Simulation summary

- AgTiO3 (space group Cmmm): HSE06 hybrid DFT cell volume per atom 12 Å³/atom
- SrCaSc2O5 (space group P21/m), spin polarization neglected: r2SCAN meta-GGA cell volume per atom 13 Å³/atom
- AgZn5C3 (space group P-1): r2SCAN meta-GGA cell volume per atom 14 Å³/atom
- TiPdSb (space group F-43m), double counting: fixed, kelvin: 600: PBEsol+DMFT at 600 K with a fixed double counting smaller of the magnetic-ion shares of the valence and conduction band edge states in DMFT, taken as 0 when no gap exists or a wide band sets it 0.00 %
- In2TeS5 (space group Cm): r²SCAN+rVV10 ρ_calc 4.44 g/cm3, ΔE vs. competing phases 35 meV per atom, energy of cohesion 3.35 eV/atom
- SrZnNiO3 (space group Cmcm): r²SCAN+U cell volume per atom 12 Å³/atom
- Ba6Bi2O11 (space group P1): r2SCAN meta-GGA cell volume per atom 19 Å³/atom
- NiO(OH) (space group Cm): r²SCAN+rVV10 (remark: the magnetic order is undecided) maximum local magnetic moment 0.87 Bohr magnetons, magnetisation μ_0M 0.36 T, energy by which FM order is favored over the best competing order 1 meV per magnetic atom
- Ba4Nb4O11 (space group P4/mmm): r2SCAN meta-GGA enthalpy of formation -2.9 eV/atom
- YTiAsO6 (space group P312): r²SCAN+U+rVV10 computed smallest direct gap 3.54 eV
- Cu2Cr3F21 (space group P-1): r²SCAN+U+rVV10 cell volume per atom 13 Å³/atom
- SnSF2 (space group P-6m2): r²SCAN+rVV10 computed smallest direct gap 1.05 eV
- (SCl3)(ICl4) (space group P1): HSE06+D3 enthalpy of formation -0.3 eV/atom
- BaTi3Ga5 (space group P63/mmc): r2SCAN meta-GGA (remark: the magnetic order is undecided) net spin moment 0.0 Bohr magnetons per atom
- Na3Zr2ClO6 (space group Cm): QSGW with the vertex E_g (QSGW with vertex corrections) 6.52 eV, minimum direct band gap from QSGW with vertex corrections 6.53 eV
- BaSr2Fe4Ru2Ge6 (space group I4/mmm): r2SCAN meta-GGA enthalpy of formation -0.3 eV/atom
- (110) tetragonal perovskite strontium zirconate surface: r2SCAN meta-GGA specific surface energy 1.2 J m-2
- SrSnNbN3 (space group P21/c): r2SCAN meta-GGA ρ_calc 5.77 g/cm3, ΔE vs. competing phases -6 meV per atom, energy of cohesion 5.20 eV/atom
- Be3Bi2P4 (space group C2/c): r²SCAN+rVV10 ρ_calc 5.28 g/cm3, ΔE vs. competing phases 69 meV per atom, energy of cohesion 3.66 eV/atom, density of states at the Fermi energy 0.04 per eV per atom
- Ga2C (space group C2): r2SCAN meta-GGA net spin moment 0.0 Bohr magnetons per atom
- alpha-quartz germanium dioxide: r²SCAN+U enthalpy of formation -1.9 eV/atom [experiment: formation enthalpy -551 kJ/mol (hexagonal, 298 K)]
- CoBr2 (space group Pnma): r²SCAN+rVV10 cell volume per atom 24 Å³/atom
- SrZr3CS5 (space group Pnma): r2SCAN meta-GGA ρ_calc 4.25 g/cm3, ΔE vs. competing phases 141 meV per atom, energy of cohesion 5.81 eV/atom
- GeN (space group Pnnm): r2SCAN meta-GGA ρ_calc 4.90 g/cm3, energy of cohesion 4.37 eV/atom